Simulation summary

Task: estimate the r2SCAN with HSE06 band edges result for Nb on Th's site in Rb4ThMo4O16 (C2/c) (remark: further charges may be stable).
Answer: emission FWHM at 300 K for hole capture in charge state 0 0.61 eV

Q: What does r2SCAN with HSE06 band edges give for Ni on Ta's site in Sr2InTaO6 (P21/c) (remark: further charges may be stable)?
A: The FWHM at 300 K of the luminescence from electron capture by a centre of charge -1 is 0.62 eV.

Q: What does r2SCAN with HSE06 band edges give for Nb on Zr's site in tetragonal SrZrO3 (I4/mcm) (remark: The perfect crystal gains by a distortion that a defect or a carrier set off in another calculation, so it is probably unstable at 0 K, and these numbers are for the undistorted form)?
A: The emission FWHM at 300 K for hole capture in charge state 0 is 0.70 eV.

Q: What does r2SCAN with HSE06 band edges give for a substitutional vanadium impurity at the Y site in YBi(PO4)2 (#119) (remark: further charges may be stable)?
A: The FWHM at 300 K of the luminescence from electron capture by a centre of charge 0 is 0.75 eV.

Task: estimate the r2SCAN with HSE06 band edges result for Nb on Hf's site in Hf3O3N2 (Cm) (site 2a at 0.73 0 0.88) (remark: further charges may be stable).
Answer: emission FWHM at 300 K for hole capture in charge state 0 0.60 eV

Q: What does r2SCAN with HSE06 band edges give for a substitutional Cl impurity at the O site (Cl_O) in NaBS2O8 (#13) (4g site at (0.16, 0.15, 0.99)) (remark: further charges may be stable)?
A: The FWHM at 300 K of the luminescence from electron capture by a centre of charge +1 is 1.12 eV.

Task: estimate the r2SCAN with HSE06 band edges result for a Nb-on-Mg antisite (Nb_Mg) in Mg3Nb2O8 (#64) (at (0, 0, 0), Wyckoff 4a).
Answer: emission FWHM at 300 K for hole capture in charge state +1 0.61 eV

Q: What does r2SCAN with HSE06 band edges give for interstitial Zn in Zn3BeSe4 (P-43m)?
A: The emission FWHM at 300 K for hole capture in charge state 0 is 0.41 eV.

Task: estimate the r2SCAN with HSE06 band edges result for a Ga-on-Ag antisite (Ga_Ag) in 3R-AgGaO2 (remark: further charges may be stable).
Answer: FWHM at 300 K of the luminescence from electron capture by a centre of charge +2 0.45 eV